Task: estimate the r2SCAN+rVV10 result for the band of the rock of CH3 bonded to N (mixed with the antisymmetric N-C stretch of CH3 bonded to N; the 2nd highest in wavenumber of 4 such; 3 modes per cell) at the reacting site after the step N-H* + HfCp(NMe2)3 → N-Hf(C5H5)(NMe2)2* + HNMe2 on β-Si3N4(0001) surface terminated with 6.0 NH2 and 6.0 NH per nm² (1.5 nm² cell) (remark: the product may have lower forms).
Answer: share of the assigned vibration in the band 68 %

Q: What does r2SCAN+rVV10 give for the band of the twist of CH2 bonded to C and Si (mixed with the rock of CH3 bonded to C; the higher in wavenumber of 2 such; one mode per cell) at the reacting site after the step O-H* + Si(nPr)(OMe)3 → O-Si(nPr)(OMe)2* + MeOH on α-cristobalite SiO2(101) slab bearing 4.9 single silanols (≡Si-OH) per square nanometer of surface (1.6 nm² cell) (remark: the product may have lower forms)?
A: The share of the assigned vibration in the band is 42 %.

Q: What does r2SCAN+rVV10 give for the band of the torsion of CH3 bonded to C (mixed with the Hf-N stretch of N bonded to two C and Hf; torsion of CH3 bonded to N; one mode per cell) at the reacting site after the step Si-H* + Hf(NEtMe)4 → Si-Hf(NEtMe)3* + HNEtMe on Si(111), with one H on each top Si atom (1.2 nm² cell) (remark: the product may have lower forms)?
A: The share of the assigned vibration in the band is 27 %.